Computed values

With r2SCAN+rVV10, we obtain for a substrate-free Hf0.5Zr0.5O2 film 5 cation layers thick, cut parallel to the (010) plane of the monoclinic P21/c crystal (Hf planes alternating with Zr planes, no capping or adsorbates) (remark: not checked against measurements; it may have no barrier to the lower form; only metastable) an average bond length in cation layer 1 from the surface with the higher vacuum level of 2.086 angstrom, an average bond length in cation layer 2 from the surface with the higher vacuum level of 2.137 angstrom, an average bond length in cation layer 3 from the surface with the higher vacuum level of 2.131 angstrom, an average bond length in cation layer 4 from the surface with the higher vacuum level of 2.140 angstrom and an average bond length in cation layer 5 from the surface with the higher vacuum level of 2.062 angstrom.

Calculations on a free-standing (111) slab of polar orthorhombic (Pca21) ZrO2 with 5 cation layers (polar axis: c, cell area: 46 Å², adsorbed H2O: 4 per face, H⁺ moved from positive to negative face: 1) with r2SCAN+rVV10 (remark: not checked against measurements) yield a mean bond length in cation plane 1 from the P+ surface of 2.170 angstrom, a mean bond length in cation plane 2 from the P+ surface of 2.151 angstrom, a mean bond length in cation plane 3 from the P+ surface of 2.149 angstrom, a mean bond length in cation plane 4 from the P+ surface of 2.148 angstrom and a mean bond length in cation plane 5 from the P+ surface of 2.148 angstrom.